First-principles data

1. Cu substituting for Si at the Σ5 (210)[001] symmetric tilt grain boundary in diamond-cubic Si, most stable site, charge 0, one solute atom per 0.99 nm²: r2SCAN nearest Si neighbour distance from the Cu solute 2.30 Å, Bader charge on the Cu solute atom -0.33 e, local magnetic moment of the Cu solute from Hirshfeld analysis 0.16 μB, Cu solute Voronoi volume 19.6 Å3